Calculated properties

Re(0001)/Ga<sub>2</sub>O<sub>3</sub>(010) (β-gallia type) / r²SCAN+rVV10 (remark: this method failed a lab check: a work of adhesion's change between two substrates) / work of separation (WoS): 2.40 J m-2 / work of adhesion (capped at twice the metal surface energy): 2.40 J m-2 / wetting angle θ: 105 deg
pyrochlore Lu<sub>2</sub>Sn<sub>2</sub>O<sub>7</sub>(110) with a cubic ZnS(110) overlayer / r²SCAN+rVV10 / work of interfacial separation: 0.903 J m-2 / shortest distance across the interface: 2.00 angstrom / dipole potential step across the interface: 1.10 eV
tetragonal SnO<sub>2</sub>(100) with a rutile RuO<sub>2</sub>(110) overlayer / r²SCAN+rVV10 (remark: this method failed a lab check: work of separation) / work of interfacial separation: 0.664 J m-2
tetragonal CuGaS<sub>2</sub>(110) with a tetragonal ZrO<sub>2</sub>(001) overlayer, fit 2 / r²SCAN+rVV10 / work of interfacial separation: 1.10 J m-2 / shortest distance across the interface: 1.88 angstrom / dipole potential step across the interface: -0.420 eV
orthorhombic Rb<sub>2</sub>PtS<sub>2</sub>(011) with a hexagonal K<sub>3</sub>Sb(10-10) overlayer / r²SCAN+rVV10 / work of interfacial separation: 0.351 J m-2 / shortest distance across the interface: 3.07 angstrom / dipole potential step across the interface: 0.384 eV
rhombohedral Al<sub>4</sub>C<sub>3</sub>(0001) with a 1:2 ordered perovskite Ba<sub>3</sub>MgNb<sub>2</sub>O<sub>9</sub>(0001) overlayer / r²SCAN+rVV10 / work of interfacial separation: 1.07 J m-2 / shortest distance across the interface: 1.92 angstrom / dipole potential step across the interface: -1.98 eV
c-BN(110) with a cubic TiN(100) overlayer / r²SCAN+rVV10 (remark: this method failed a lab check: work of separation) / work of interfacial separation: 0.628 J m-2
orthorhombic CaCl<sub>2</sub>(100) with a cubic NaF(100) overlayer / r²SCAN+rVV10 / work of interfacial separation: 0.247 J m-2 / shortest distance across the interface: 2.29 angstrom / dipole potential step across the interface: -2.98 eV